When ordered Sc0.6Ga0.2Al0.2N (I4mm) is calculated with HSE06, the volume is 10.4 Å³ per atom.
We ran PBEsol on InScGaAl2N5 (Cm) and found that its K0 is 171 GPa.